Relaxed structures from a DFT study of Fe on Hf's site in HfZrO4 (P-1)

They can include metastable forms and reference structures, such as a clean host or a free molecule. Learned potentials proposed many of the starting structures, and made any amorphous part.

A periodic cell (FeHf11O48Zr12, charge +4, net moment 2 μB), relaxed in DD-RSH-CAM with forces of up to 0.18 eV/Å left:
72
Lattice="-6.0065 5.1987 -5.2178 -6.0416 -5.2094 -5.2139 -3.3502 0.0228 10.493" pbc="T T T"
O -8.577 -0.904 -7.097
Zr -10.267 0.1 -6.619
Hf -7.386 -2.376 -6.303
Hf -7.383 2.741 -6.317
O -9.104 1.65 -6.036
O -10.934 -1.299 -5.291
O -6.219 1.211 -5.103
O -11.401 1.25 -5.054
O -6.152 -3.951 -5.02
O -8.148 -1.614 -4.47
O -8.143 3.426 -4.442
Hf -9.913 2.474 -4.195
Hf -9.825 -2.806 -4.076
Zr -6.779 -0.328 -3.704
Zr -12.076 -0.22 -3.638
O -8.54 0.922 -3.439
O -5.413 -1.645 -2.791
O -10.472 -1.294 -2.682
O -5.335 3.837 -2.718
O -5.78 1.26 -2.473
O -10.82 1.37 -2.494
O -6.022 -4.048 -2.277
O -2.531 -0.948 -1.876
O -12.813 -0.9 -1.775
O -7.661 -0.875 -1.837
O -7.636 4.31 -1.827
Zr -14.553 0.093 -1.457
Zr -4.163 0.241 -1.484
Zr -9.37 0.18 -1.436
Hf -6.462 2.792 -1.07
Hf -6.522 -2.337 -1.023
O -8.197 1.72 -0.797
O -8.16 -3.492 -0.681
O -3 1.688 -0.743
O -4.912 -1.252 -0.129
O -10.026 -1.235 -0.044
O -10.53 1.313 0.161
O -5.335 1.294 0.165
O -12.403 -1.603 0.828
O -7.222 -1.638 0.827
O -7.225 3.529 0.787
Hf -8.907 2.418 1.119
Hf -8.888 -2.791 1.174
Zr -0.95 -0.282 1.493
Zr -11.084 -0.245 1.557
Zr -6.033 -0.141 1.564
O -13.017 1.029 1.814
O -7.726 0.933 1.886
O -2.579 0.921 1.852
O -7.701 -4.216 2.009
O -9.605 -1.34 2.547
O -4.451 -1.292 2.486
O -9.553 3.883 2.535
O -10.066 -3.881 2.828
O -10.07 1.347 2.755
O -4.886 1.38 2.788
O -6.757 -0.916 3.507
Zr -3.296 0.276 3.737
Zr -8.446 0.265 3.75
Hf -5.402 -2.337 4.064
Hf -5.566 2.834 4.195
O -7.21 -3.477 4.421
O -7.25 1.724 4.507
O -9.115 -1.281 5.118
O -4.037 -1.22 5.151
O -9.188 3.883 5.155
O -4.433 1.344 5.42
O -6.404 -1.679 5.992
Fe -8.157 -2.655 6.141
Hf -8.029 2.398 6.36
Zr -5.066 -0.08 6.829
O -6.82 0.898 7.102

A periodic cell (FeHf11O48Zr12, charge +4, net moment 10 μB), relaxed in DD-RSH-CAM:
72
Lattice="-6.0065 5.1987 -5.2178 -6.0416 -5.2094 -5.2139 -3.3502 0.0228 10.493" pbc="T T T"
O -8.577 -0.902 -7.097
Zr -10.269 0.099 -6.619
Hf -7.391 -2.374 -6.307
Hf -7.382 2.743 -6.316
O -9.105 1.654 -6.037
O -10.936 -1.301 -5.292
O -11.403 1.249 -5.056
O -6.216 1.211 -5.104
O -6.151 -3.954 -5.023
O -8.145 -1.617 -4.468
O -8.143 3.422 -4.438
Hf -9.914 2.474 -4.192
Hf -9.826 -2.808 -4.079
Zr -6.783 -0.319 -3.701
Zr -12.08 -0.22 -3.643
O -8.546 0.922 -3.442
O -5.413 -1.618 -2.779
O -10.473 -1.299 -2.683
O -5.335 3.837 -2.72
O -5.781 1.266 -2.476
O -10.825 1.374 -2.494
O -6.015 -4.049 -2.282
O -2.529 -0.944 -1.874
O -12.807 -0.882 -1.766
O -7.663 -0.872 -1.834
O -7.636 4.31 -1.826
Zr -14.553 0.094 -1.464
Zr -4.164 0.239 -1.488
Zr -9.376 0.179 -1.437
Hf -6.463 2.788 -1.07
Hf -6.519 -2.333 -1.025
O -8.201 1.72 -0.797
O -8.166 -3.481 -0.699
O -3.001 1.689 -0.743
O -4.909 -1.252 -0.124
O -10.028 -1.235 -0.045
O -10.535 1.314 0.162
O -5.336 1.289 0.16
O -12.401 -1.602 0.827
O -7.217 -1.645 0.827
O -7.222 3.517 0.791
Hf -8.907 2.414 1.121
Hf -8.886 -2.793 1.167
Zr -0.948 -0.284 1.49
Zr -11.083 -0.245 1.558
Zr -6.029 -0.146 1.562
O -2.578 0.918 1.848
O -13.015 1.044 1.833
O -7.725 0.927 1.888
O -7.726 -4.251 1.965
O -9.603 -1.34 2.546
O -4.451 -1.292 2.49
O -9.555 3.881 2.535
O -10.063 -3.876 2.831
O -10.069 1.345 2.757
O -4.887 1.378 2.786
O -6.766 -0.937 3.507
Zr -3.295 0.277 3.733
Zr -8.446 0.261 3.75
Hf -5.398 -2.333 4.072
Hf -5.564 2.835 4.193
O -7.181 -3.505 4.461
O -7.247 1.723 4.503
O -9.109 -1.284 5.117
O -4.027 -1.218 5.152
O -9.186 3.884 5.151
O -4.434 1.346 5.417
O -6.402 -1.656 5.997
Fe -8.179 -2.65 6.165
Hf -8.025 2.401 6.357
Zr -5.066 -0.078 6.829
O -6.818 0.903 7.102

A periodic cell (FeHf11O48Zr12, charge -4, net moment 2 μB), relaxed in DD-RSH-CAM with forces of up to 0.12 eV/Å left:
72
Lattice="-6.0065 5.1987 -5.2178 -6.0416 -5.2094 -5.2139 -3.3502 0.0228 10.493" pbc="T T T"
O -8.489 -0.869 -7.013
Zr -10.306 0.266 -6.798
Hf -7.34 -2.398 -6.292
Hf -7.356 2.827 -6.266
O -9.007 1.742 -5.944
O -10.966 -1.278 -5.296
O -6.343 -3.978 -5.178
O -6.226 1.281 -5.076
O -11.382 1.282 -5.017
O -8.126 -1.743 -4.403
O -8.071 3.499 -4.397
Hf -9.851 -2.825 -4.133
Hf -9.775 2.375 -4.101
Zr -6.883 -0.28 -3.685
Zr -12.048 -0.22 -3.673
O -8.592 0.878 -3.358
O -10.478 -1.336 -2.707
O -5.365 -1.299 -2.669
O -5.321 3.805 -2.72
O -6.036 -3.889 -2.452
O -5.81 1.338 -2.477
O -10.905 1.312 -2.431
O -12.785 -0.884 -1.772
O -7.678 -0.917 -1.799
O -2.51 -0.861 -1.802
O -7.621 4.312 -1.789
Zr -9.346 0.211 -1.477
Zr -4.251 0.196 -1.515
Zr -14.495 0.272 -1.441
Hf -6.436 -2.416 -1.075
Hf -6.456 2.83 -1.074
O -8.195 -3.482 -0.752
O -8.166 1.713 -0.754
O -3.067 1.75 -0.81
O -10.055 -1.269 -0.095
O -4.87 -1.28 -0.088
O -5.362 1.263 0.109
O -10.472 1.273 0.173
O -12.354 -1.725 0.84
O -7.239 -1.711 0.808
O -7.201 3.468 0.838
Hf -8.92 -2.806 1.099
Hf -8.926 2.393 1.141
Zr -0.834 -0.153 1.55
Zr -11.211 -0.192 1.615
Zr -5.989 -0.235 1.586
O -7.758 -4.333 1.839
O -2.664 0.855 1.793
O -12.881 0.848 1.874
O -7.769 0.88 1.852
O -9.551 -1.332 2.524
O -9.573 3.876 2.544
O -4.394 -1.397 2.564
O -4.984 1.403 2.716
O -10.039 -3.823 2.758
O -10.057 1.379 2.795
O -6.74 -0.848 3.463
Zr -8.487 0.226 3.731
Zr -3.373 0.229 3.682
Hf -5.587 -2.374 4.206
Hf -5.563 2.828 4.166
O -7.286 -3.465 4.398
O -7.271 1.723 4.476
O -9.207 -1.188 5.118
O -3.95 -1.268 5.151
O -9.087 3.952 5.163
O -4.483 1.281 5.374
O -6.255 -1.667 6.039
Fe -8.012 -2.771 6.322
Hf -8.028 2.396 6.366
Zr -5.135 -0.226 6.769
O -6.845 0.905 7.094

A periodic cell (FeHf11O48Zr12, charge +3, net moment 1 μB), relaxed in DD-RSH-CAM with forces of up to 0.20 eV/Å left:
72
Lattice="-6.0065 5.1987 -5.2178 -6.0416 -5.2094 -5.2139 -3.3502 0.0228 10.493" pbc="T T T"
O -8.574 -0.843 -7.085
Zr -10.239 0.216 -6.718
Hf -7.314 -2.326 -6.284
Hf -7.352 2.792 -6.334
O -9.061 1.689 -6.01
O -10.926 -1.232 -5.331
O -6.134 -3.941 -5.058
O -6.244 1.234 -5.113
O -11.385 1.298 -5.056
O -8.125 -1.62 -4.488
O -8.136 3.514 -4.472
Hf -9.825 2.412 -4.151
Hf -9.807 -2.763 -4.069
Zr -12.059 -0.211 -3.669
Zr -7.006 -0.151 -3.712
O -8.61 0.928 -3.389
O -5.495 -2.57 -2.85
O -10.452 -1.314 -2.683
O -5.376 3.863 -2.725
O -5.736 1.258 -2.458
O -10.886 1.356 -2.468
O -5.968 -3.835 -2.368
O -2.538 -0.912 -1.861
O -12.772 -0.883 -1.782
O -7.53 -0.852 -1.837
O -7.661 4.325 -1.82
Zr -14.476 0.153 -1.473
Zr -9.343 0.232 -1.474
Zr -4.106 0.332 -1.421
Hf -6.454 2.829 -1.062
Hf -6.566 -2.38 -0.893
O -8.235 -3.464 -0.68
O -8.162 1.716 -0.744
O -2.946 1.743 -0.737
O -4.932 -1.212 -0.177
O -10.029 -1.21 -0.047
O -10.512 1.329 0.145
O -5.297 1.343 0.181
O -12.359 -1.688 0.85
O -7.214 3.524 0.789
O -7.237 -1.666 0.905
Hf -8.913 2.41 1.127
Hf -8.953 -2.785 1.2
Zr -0.947 -0.257 1.499
Zr -11.182 -0.167 1.528
Zr -6.009 -0.135 1.571
O -13.045 0.977 1.694
O -7.749 -4.293 1.889
O -7.712 0.936 1.897
O -2.587 0.941 1.862
O -4.461 -1.321 2.484
O -9.56 3.892 2.533
O -9.612 -1.306 2.586
O -10.048 1.366 2.75
O -10.07 -3.855 2.818
O -4.891 1.37 2.792
O -6.723 -0.84 3.514
Zr -3.339 0.25 3.742
Zr -8.43 0.246 3.759
Hf -5.513 -2.383 4.074
Hf -5.553 2.837 4.198
O -7.282 -3.444 4.407
O -7.273 1.75 4.499
O -9.158 3.916 5.146
O -9.006 -1.343 5.247
O -4.132 -1.23 5.168
O -4.464 1.335 5.426
Fe -8.01 -2.955 5.986
O -6.523 -1.777 6.1
Hf -8.021 2.409 6.355
Zr -5.073 -0.092 6.842
O -6.832 0.876 7.101

A periodic cell (FeHf11O48Zr12, charge +3, net moment 5 μB), relaxed in DD-RSH-CAM:
72
Lattice="-6.0065 5.1987 -5.2178 -6.0416 -5.2094 -5.2139 -3.3502 0.0228 10.493" pbc="T T T"
O -8.568 -0.887 -7.058
Zr -10.2 0.222 -6.737
Hf -7.305 -2.348 -6.267
Hf -7.358 2.795 -6.329
O -9.035 1.678 -5.981
O -10.904 -1.264 -5.322
O -6.233 -3.985 -5.118
O -11.359 1.276 -5.053
O -6.26 1.276 -5.09
O -8.139 -1.644 -4.473
O -8.157 3.551 -4.497
Hf -9.791 -2.805 -4.071
Hf -9.818 2.413 -4.146
Zr -11.918 -0.276 -3.683
Zr -7.004 -0.171 -3.724
O -8.597 0.935 -3.374
O -5.542 -2.536 -2.766
O -10.426 -1.335 -2.684
O -5.38 3.856 -2.722
O -5.736 1.239 -2.451
O -10.876 1.331 -2.479
O -5.972 -3.851 -2.361
O -2.552 -0.94 -1.904
O -12.786 -0.899 -1.829
O -7.551 -0.874 -1.826
O -7.676 4.292 -1.838
Zr -9.316 0.244 -1.465
Zr -14.516 0.123 -1.431
Zr -4.114 0.309 -1.422
Hf -6.446 2.836 -1.066
Hf -6.574 -2.404 -0.874
O -8.139 1.712 -0.724
O -2.946 1.702 -0.726
O -8.21 -3.545 -0.587
O -4.948 -1.232 -0.163
O -10.034 -1.219 -0.059
O -10.499 1.339 0.143
O -5.302 1.329 0.182
O -12.364 -1.679 0.838
O -7.225 3.603 0.775
O -7.278 -1.65 0.909
Hf -8.906 2.425 1.125
Hf -9.056 -2.669 1.157
Zr -0.946 -0.252 1.492
Zr -11.228 -0.133 1.56
Zr -6.028 -0.132 1.579
O -12.96 0.931 1.811
O -7.659 -4.208 1.886
O -2.573 0.943 1.896
O -7.705 0.966 1.903
O -4.478 -1.333 2.487
O -9.543 3.93 2.521
O -9.624 -1.272 2.59
O -10.019 -3.838 2.76
O -10.045 1.395 2.755
O -4.894 1.36 2.791
O -6.74 -0.833 3.516
Zr -3.339 0.233 3.748
Zr -8.463 0.258 3.773
Hf -5.526 -2.39 4.06
Hf -5.591 2.833 4.187
O -7.281 -3.488 4.26
O -7.285 1.746 4.513
O -9.092 -1.25 5.226
O -4.088 -1.225 5.153
O -9.145 3.908 5.152
O -4.495 1.349 5.407
Fe -8.008 -2.951 5.994
O -6.452 -1.69 6.012
Hf -8.023 2.404 6.373
Zr -5.081 -0.092 6.812
O -6.818 0.902 7.12

A periodic cell (FeHf11O48Zr12, charge +4, net moment 4 μB), relaxed in HSE06 with forces of up to 0.15 eV/Å left:
72
Lattice="-6.0065 5.1987 -5.2178 -6.0416 -5.2094 -5.2139 -3.3502 0.0228 10.493" pbc="T T T"
O -8.534 -0.88 -7.047
Zr -10.221 0.169 -6.64
Hf -7.345 -2.37 -6.269
Hf -7.375 2.805 -6.327
O -9.07 1.698 -6.029
O -10.916 -1.259 -5.282
O -6.12 -3.899 -5.078
O -6.205 1.309 -5.131
O -11.388 1.277 -5.048
O -8.146 -1.653 -4.45
O -8.138 3.527 -4.466
Hf -9.824 -2.782 -4.062
Hf -9.847 2.435 -4.137
Hf -4.707 2.452 -4.069
Zr -7.006 -0.148 -3.748
Zr -12.053 -0.217 -3.647
O -8.622 0.935 -3.417
O -5.4 -2.527 -2.871
O -10.429 -1.296 -2.652
O -5.332 3.92 -2.702
O -5.765 1.323 -2.467
O -10.903 1.364 -2.455
O -5.891 -3.801 -2.392
O -2.574 -0.892 -1.858
O -12.813 -0.963 -1.76
O -7.483 -0.83 -1.844
O -7.644 4.335 -1.822
Zr -14.541 0.138 -1.496
Zr -9.316 0.264 -1.484
Zr -4.16 0.319 -1.436
Hf -11.462 -2.309 -1.031
Hf -6.461 2.84 -1.042
Hf -6.561 -2.378 -0.9
O -8.155 1.738 -0.751
O -8.231 -3.48 -0.688
O -2.99 1.722 -0.744
O -4.93 -1.221 -0.171
O -9.954 -1.234 -0.039
O -10.492 1.287 0.133
O -5.334 1.328 0.179
O -7.221 3.527 0.806
O -7.227 -1.701 0.928
O -12.356 -1.641 0.852
Hf -8.926 2.415 1.125
Hf -8.948 -2.854 1.199
Zr -11.069 -0.224 1.55
Zr -0.952 -0.223 1.505
Zr -6.033 -0.135 1.576
O -12.957 0.86 1.761
O -7.752 -4.334 1.894
O -7.745 0.938 1.906
O -2.579 0.941 1.857
O -4.472 -1.305 2.501
O -9.596 3.869 2.545
O -9.562 -1.349 2.594
O -10.107 -3.882 2.797
O -10.094 1.345 2.754
O -4.889 1.399 2.783
O -6.731 -0.767 3.552
Zr -8.528 0.181 3.735
Zr -3.347 0.237 3.738
Hf -5.52 -2.358 4.117
O -7.312 -3.426 4.345
O -7.206 1.755 4.478
O -9.134 -1.221 5.206
O -4.088 -1.241 5.168
O -9.141 3.93 5.161
O -4.506 1.315 5.407
Fe -7.959 -2.802 5.879
O -6.469 -1.869 6.071
Zr -5.179 -0.19 6.788
O -6.895 0.88 7.019

A periodic cell (FeHf11O48Zr12, charge +3, net moment 5 μB), relaxed in HSE06 with forces of up to 0.12 eV/Å left:
72
Lattice="-6.0065 5.1987 -5.2178 -6.0416 -5.2094 -5.2139 -3.3502 0.0228 10.493" pbc="T T T"
O -8.531 -0.875 -7.039
Zr -10.223 0.16 -6.649
Hf -7.318 -2.345 -6.269
Hf -7.364 2.804 -6.326
O -9.073 1.697 -6.039
O -10.913 -1.265 -5.293
O -6.112 -3.878 -5.073
O -11.389 1.274 -5.053
O -6.266 1.318 -5.102
O -8.142 3.523 -4.459
O -8.136 -1.653 -4.445
Hf -9.823 -2.78 -4.055
Hf -9.843 2.424 -4.141
Zr -7.008 -0.144 -3.739
Zr -12.059 -0.213 -3.645
O -8.641 0.914 -3.418
O -5.4 -2.526 -2.864
O -10.454 -1.314 -2.661
O -5.333 3.91 -2.713
O -5.768 1.298 -2.463
O -10.907 1.364 -2.457
O -5.887 -3.806 -2.398
O -12.79 -0.875 -1.759
O -2.566 -0.902 -1.847
O -7.508 -0.843 -1.837
O -7.64 4.333 -1.82
Zr -14.536 0.149 -1.5
Zr -9.346 0.232 -1.48
Zr -4.138 0.333 -1.422
Hf -6.461 2.828 -1.056
Hf -6.564 -2.384 -0.905
O -8.163 1.728 -0.768
O -8.226 -3.489 -0.694
O -2.964 1.73 -0.728
O -4.933 -1.227 -0.171
O -9.993 -1.26 -0.049
O -10.484 1.274 0.139
O -5.324 1.33 0.177
O -7.215 3.519 0.803
O -7.241 -1.7 0.9
O -12.366 -1.632 0.871
Hf -8.918 2.408 1.119
Hf -8.968 -2.842 1.19
Zr -0.945 -0.23 1.505
Zr -11.046 -0.233 1.559
Zr -6.032 -0.157 1.564
O -12.941 0.863 1.766
O -7.758 -4.315 1.881
O -7.732 0.929 1.874
O -2.578 0.942 1.863
O -4.45 -1.313 2.492
O -9.587 3.873 2.536
O -9.559 -1.348 2.589
O -10.108 -3.872 2.805
O -10.068 1.353 2.759
O -4.903 1.378 2.786
O -6.723 -0.818 3.494
Zr -3.351 0.241 3.741
Zr -8.437 0.279 3.773
Hf -5.515 -2.353 4.108
Hf -5.551 2.845 4.198
O -7.306 -3.422 4.35
O -7.277 1.778 4.508
O -4.08 -1.25 5.16
O -9.106 -1.192 5.215
O -9.164 3.961 5.158
O -4.499 1.298 5.415
Fe -7.956 -2.781 5.878
O -6.461 -1.84 6.062
Hf -8.036 2.434 6.369
Zr -5.174 -0.189 6.797
O -6.872 0.886 7.094

A periodic cell (FeHf11O48Zr12, charge +2, net moment 4 μB), relaxed in HSE06 with forces of up to 0.15 eV/Å left:
72
Lattice="-6.0065 5.1987 -5.2178 -6.0416 -5.2094 -5.2139 -3.3502 0.0228 10.493" pbc="T T T"
O -8.531 -0.878 -7.018
Zr -10.197 0.203 -6.732
Hf -7.278 -2.341 -6.257
Hf -7.36 2.794 -6.327
O -9.064 1.706 -5.996
O -10.913 -1.25 -5.322
O -6.09 -3.902 -5.071
O -11.399 1.295 -5.055
O -6.279 1.316 -5.095
O -8.133 -1.661 -4.435
O -8.136 3.527 -4.449
Hf -9.827 -2.764 -4.069
Hf -9.834 2.41 -4.135
Zr -12.061 -0.205 -3.66
Zr -6.993 -0.161 -3.739
O -8.632 0.911 -3.409
O -5.425 -2.506 -2.868
O -10.461 -1.304 -2.675
O -5.363 3.867 -2.725
O -5.765 1.277 -2.456
O -10.905 1.372 -2.458
O -5.932 -3.784 -2.397
O -12.792 -0.869 -1.759
O -2.559 -0.907 -1.839
O -7.517 -0.843 -1.829
O -7.627 4.362 -1.808
Zr -14.541 0.155 -1.494
Zr -9.351 0.232 -1.474
Zr -4.126 0.338 -1.418
Hf -6.451 2.839 -1.063
Hf -6.57 -2.373 -0.89
O -8.165 1.738 -0.773
O -8.242 -3.463 -0.694
O -2.954 1.738 -0.733
O -4.936 -1.215 -0.165
O -10.026 -1.242 -0.064
O -10.487 1.294 0.141
O -5.323 1.341 0.171
O -7.211 3.523 0.806
O -12.342 -1.734 0.874
O -7.257 -1.685 0.902
Hf -8.916 2.399 1.121
Hf -9.001 -2.817 1.192
Zr -0.931 -0.229 1.495
Zr -11.181 -0.184 1.561
Zr -6.03 -0.153 1.563
O -12.96 0.837 1.805
O -2.585 0.941 1.847
O -7.753 -4.281 1.897
O -7.726 0.929 1.861
O -4.441 -1.308 2.492
O -9.581 3.883 2.53
O -9.586 -1.335 2.58
O -10.105 -3.867 2.806
O -10.055 1.36 2.763
O -4.904 1.382 2.779
O -6.728 -0.83 3.469
Zr -3.342 0.255 3.732
Zr -8.462 0.252 3.768
Hf -5.504 -2.331 4.113
Hf -5.565 2.837 4.197
O -7.268 -3.446 4.389
O -7.292 1.758 4.49
O -4.048 -1.244 5.141
O -9.16 3.944 5.147
O -9.122 -1.177 5.207
O -4.502 1.286 5.409
Fe -7.829 -2.928 5.991
O -6.414 -1.807 6.033
Hf -8.035 2.415 6.364
Zr -5.182 -0.209 6.783
O -6.881 0.861 7.096

A periodic cell (FeHf11O48Zr12, charge +1, net moment 5 μB), relaxed in HSE06:
72
Lattice="-6.0065 5.1987 -5.2178 -6.0416 -5.2094 -5.2139 -3.3502 0.0228 10.493" pbc="T T T"
O -8.563 -0.873 -7.08
Zr -10.304 0.198 -6.66
Hf -7.373 -2.388 -6.305
Hf -7.367 2.795 -6.288
O -9.078 1.705 -6.029
O -10.93 -1.278 -5.298
O -6.155 -3.898 -5.083
O -6.253 1.266 -5.098
O -11.365 1.263 -5.022
O -8.125 -1.708 -4.449
O -8.097 3.495 -4.424
Hf -9.826 -2.828 -4.106
Hf -9.789 2.392 -4.102
Zr -6.917 -0.242 -3.691
Zr -12.037 -0.229 -3.628
O -8.611 0.882 -3.381
O -5.353 -1.422 -2.754
O -10.476 -1.34 -2.683
O -5.299 3.858 -2.714
O -5.805 1.331 -2.472
O -5.867 -3.976 -2.361
O -10.905 1.354 -2.434
O -12.812 -0.9 -1.762
O -7.648 -0.92 -1.802
O -2.532 -0.901 -1.836
O -7.66 4.281 -1.813
Zr -14.58 0.158 -1.453
Zr -9.335 0.213 -1.486
Zr -4.235 0.205 -1.504
Hf -6.457 -2.424 -1.066
Hf -6.463 2.817 -1.064
O -3.03 1.698 -0.786
O -8.17 -3.526 -0.7
O -8.163 1.714 -0.746
O -10.025 -1.273 -0.065
O -4.903 -1.278 -0.111
O -5.353 1.273 0.146
O -10.485 1.271 0.16
O -12.38 -1.654 0.848
O -7.223 -1.707 0.827
O -7.221 3.529 0.821
Hf -8.931 -2.815 1.141
Hf -8.914 2.393 1.131
Zr -6.033 -0.217 1.542
Zr -11.09 -0.245 1.551
Zr -0.86 -0.179 1.551
O -12.924 1.015 1.729
O -7.733 0.906 1.864
O -2.573 0.922 1.853
O -7.699 -4.236 1.973
O -9.58 -1.345 2.54
O -4.443 -1.332 2.514
O -9.57 3.87 2.544
O -10.096 -3.876 2.785
O -10.065 1.348 2.77
O -4.899 1.36 2.763
O -6.737 -0.852 3.461
Zr -3.327 0.236 3.728
Zr -8.454 0.25 3.757
Hf -5.509 -2.348 4.141
O -7.308 -3.44 4.245
Hf -5.564 2.826 4.176
O -7.277 1.739 4.489
O -9.135 -1.239 5.143
O -4.026 -1.256 5.154
O -9.141 3.94 5.18
O -4.472 1.285 5.393
O -6.38 -1.799 6.035
Fe -8.111 -2.574 6.282
Hf -8.044 2.4 6.371
Zr -5.171 -0.215 6.782
O -6.862 0.878 7.068

A periodic cell (FeHf11O48Zr12, net moment 6 μB), relaxed in HSE06 with forces of up to 0.18 eV/Å left:
72
Lattice="-6.0065 5.1987 -5.2178 -6.0416 -5.2094 -5.2139 -3.3502 0.0228 10.493" pbc="T T T"
O -8.556 -0.87 -7.043
Zr -10.267 0.243 -6.735
Hf -7.359 -2.379 -6.292
Hf -7.329 2.813 -6.293
O -9.053 1.723 -6.002
O -10.936 -1.27 -5.325
O -6.279 -3.924 -5.089
O -11.367 1.275 -5.068
O -6.242 1.264 -5.094
O -8.128 -1.725 -4.428
O -8.081 3.484 -4.416
Hf -9.834 -2.825 -4.124
Hf -9.782 2.38 -4.113
Zr -6.884 -0.267 -3.692
Zr -12.052 -0.219 -3.676
O -8.609 0.875 -3.386
O -10.477 -1.354 -2.71
O -5.36 -1.422 -2.733
O -5.33 3.837 -2.72
O -10.932 1.336 -2.461
O -5.785 1.317 -2.48
O -5.885 -3.931 -2.429
O -12.767 -0.855 -1.758
O -7.649 -0.894 -1.789
O -2.499 -0.889 -1.831
O -7.66 4.299 -1.787
Zr -9.342 0.216 -1.5
Zr -4.231 0.183 -1.524
Zr -14.467 0.251 -1.435
Hf -6.447 -2.403 -1.086
Hf -6.448 2.813 -1.075
O -8.195 -3.469 -0.767
O -8.181 1.724 -0.759
O -3.052 1.714 -0.82
O -4.886 -1.268 -0.107
O -10.032 -1.238 -0.079
O -5.365 1.265 0.141
O -10.514 1.314 0.17
O -7.196 -1.715 0.84
O -7.202 3.485 0.827
O -12.349 -1.712 0.858
Hf -8.916 -2.777 1.123
Hf -8.912 2.389 1.136
Zr -0.876 -0.196 1.535
Zr -11.191 -0.182 1.57
Zr -6.015 -0.208 1.553
O -2.62 0.88 1.828
O -12.897 0.97 1.849
O -7.757 -4.305 1.855
O -7.736 0.875 1.853
O -4.457 -1.353 2.521
O -9.589 -1.327 2.539
O -9.543 3.872 2.543
O -10.07 -3.848 2.781
O -4.918 1.348 2.766
O -10.047 1.365 2.778
O -6.743 -0.858 3.515
Zr -3.335 0.231 3.731
Zr -8.478 0.228 3.763
Hf -5.574 -2.419 4.136
Hf -5.558 2.836 4.168
O -7.306 -3.449 4.477
O -7.29 1.763 4.454
O -9.149 -1.243 5.152
O -4.074 -1.247 5.171
O -9.108 3.959 5.165
O -4.456 1.313 5.382
O -6.42 -1.721 6.107
Fe -8.129 -2.866 6.333
Hf -8.029 2.402 6.358
Zr -5.054 -0.125 6.826
O -6.844 0.842 7.027

A periodic cell (FeHf11O48Zr12, charge +4, net moment 2 μB), relaxed in DD-RSH-CAM with forces of up to 0.24 eV/Å left:
72
Lattice="-6.0065 5.1987 -5.2178 -6.0416 -5.2094 -5.2139 -3.3502 0.0228 10.493" pbc="T T T"
O -8.545 -0.905 -7.046
Zr -10.169 0.08 -6.632
Hf -7.383 2.79 -6.359
Hf -7.286 -2.386 -6.251
O -9.082 1.668 -6.049
O -10.887 -1.287 -5.275
O -6.166 -3.968 -5.089
O -11.387 1.265 -5.078
O -6.263 1.296 -5.111
O -8.121 -1.632 -4.461
O -8.179 3.528 -4.515
Hf -9.858 2.424 -4.152
Hf -9.768 -2.806 -4.038
Zr -7.029 -0.103 -3.745
Zr -11.935 -0.275 -3.646
O -8.627 0.946 -3.396
O -5.478 -2.564 -2.781
O -10.425 -1.328 -2.657
O -5.336 3.951 -2.713
O -10.871 1.339 -2.475
O -5.761 1.307 -2.456
O -6.015 -3.67 -2.398
O -7.52 -0.88 -1.855
O -2.606 -0.938 -1.878
O -7.66 4.273 -1.873
O -12.813 -0.931 -1.837
Zr -9.328 0.244 -1.47
Zr -14.56 0.114 -1.446
Zr -4.122 0.348 -1.412
Hf -6.466 2.833 -1.048
Hf -6.64 -2.335 -0.754
O -8.12 1.692 -0.726
O -2.924 1.695 -0.682
O -8.196 -3.592 -0.521
O -4.974 -1.227 -0.153
O -10.018 -1.27 -0.04
O -10.458 1.266 0.128
O -5.287 1.343 0.194
O -12.389 -1.594 0.841
O -7.232 3.614 0.767
O -7.338 -1.612 0.938
Hf -8.915 2.437 1.112
Hf -9.094 -2.769 1.2
Zr -0.973 -0.288 1.456
Zr -11.073 -0.198 1.543
Zr -6.035 -0.108 1.599
O -13.012 0.9 1.767
O -7.647 -4.202 1.921
O -7.702 1.016 1.931
O -2.508 0.975 1.929
O -4.472 -1.316 2.471
O -9.6 3.901 2.515
O -9.612 -1.299 2.594
O -10.078 1.363 2.738
O -10.034 -3.857 2.793
O -4.863 1.368 2.796
O -6.731 -0.799 3.475
Zr -3.325 0.22 3.757
Zr -8.438 0.28 3.771
O -7.292 -3.472 4.147
Hf -5.528 -2.352 4.076
Hf -5.582 2.826 4.197
O -7.266 1.745 4.554
O -4.021 -1.255 5.107
O -9.176 3.903 5.145
O -9.089 -1.234 5.226
O -4.527 1.303 5.422
Fe -7.928 -2.762 5.812
O -6.328 -1.802 5.99
Hf -8.023 2.422 6.374
Zr -5.214 -0.242 6.752
O -6.843 0.93 7.147
